First-principles data

1. gas-phase reaction LaMe3 → LaMe2 + Me: a collision-limit estimate on CCSD(T)//PBE0-D3(BJ) (remark: not checked against measurements) maximum possible log10 k∞ at 200 °C, k∞ in s⁻¹ -10.8, maximum possible log10 k∞ at 300 °C, k∞ in s⁻¹ -5.8, maximum possible log10 k∞ at 400 °C, k∞ in s⁻¹ -2.4
2. the gas-phase dissociative ionization e⁻ + TeH(CF3) → Te(CF3)⁺ + H + 2 e⁻: ωB97M-V//ωB97X-D3(BJ) (remark: not checked against measurements) thermochemical threshold E_th(0 K) 11.99 eV
3. glassy Ga₂O₃, O atom (bonded to 4 Ga; to 3 Ga without the defect; 2.70 Å from the defect) at an O vacancy (charge 0; the missing O was bonded to 3 Ga; nearest metals Ga at 1.2 Å, Ga at 1.9 Å, Ga at 2.5 Å, Ga at 3.3 Å and Ga at 3.4 Å): LAK on r2SCAN geometries (remark: such values missed their lab check; a learned potential made the glass; includes a lasting rearrangement of the glass) oxygen-17 quadrupolar coupling C_Q -2.92 MHz
4. hydroxylated bixbyite In2O3(111), with 3.4 bridging OH per nm², reaction O-H* + Sn(NMe2)4 → O-Sn(NMe2)3* + HNMe2 (first ligand exchange), 1.78 nm² cell: rev-vdW-DF2//r2SCAN+rVV10 (remark: not checked against measurements) adsorption energy before reaction (negative if bound) -1.44 eV, reaction energy from separated reactants to separated products -1.62 eV, energy change from separated reactants to products still adsorbed on the surface -1.89 eV, desorption energy E_des (gaseous product) 0.27 eV
5. [WO₂(C₄H₃O₆)(OH)(H₂O)]²⁻(aq), distorted octahedral, singlet, ligand bound by 1 alcohol O and 1 carboxyl O, protonated at alcohol O; ligand, in any protonation state: L-tartrate: ωB97M-V/SMD//B3LYP-D4 with no outer waters Wiberg bond order from W to the ligand's alcohol O 0.71, W-O(carboxyl) bond order (Wiberg) 0.34, WBI_min(W–O_oxo) 1.57, max WBI(W–O_oxo) 1.63, tungsten–hydroxo Wiberg bond order (WBO) 0.76, W–O(water) Wiberg bond order 0.18
6. amorphous In-Ga-Zn-O (In:Ga:Zn = 1:4:1), In atom (bonded to 6 O; 3.10 Å from the defect) at interstitial H (charge -1; as a hydroxyl; nearest metals Ga at 2.4 Å, Ga at 2.5 Å, Ga at 2.9 Å, In at 3.1 Å and Ga at 3.3 Å): LAK on r2SCAN geometries (remark: such values missed their lab check, which had only other elements; a learned potential made the glass; metals trap two of the electrons, and in HSE06 such forms are almost never as stable as charge +1) ¹¹⁵In NMR quadrupolar coupling parameter C_Q 203 MHz
7. the Σ11 (77-1)/(-5-57)[1-10] asymmetric tilt grain boundary in rock-salt MgO: r2SCAN (remark: not checked against measurements) work of separation relative to the crystal's relaxed free surfaces 4.48 J/m2, single-crystal cleavage work parallel to the boundary planes 6.95 J/m2
8. GaAs:Cd (F-43m, N_Cd = 3.4×10²⁰ cm⁻³, 1.56% of Ga sites), periodic array of neutral dopants, at the undoped r2SCAN lattice, no spin-orbit coupling: TASK on r2SCAN geometries (remark: not checked against measurements) VBM position above E_F 0.142 eV, ε_c − ε_F 1.632 eV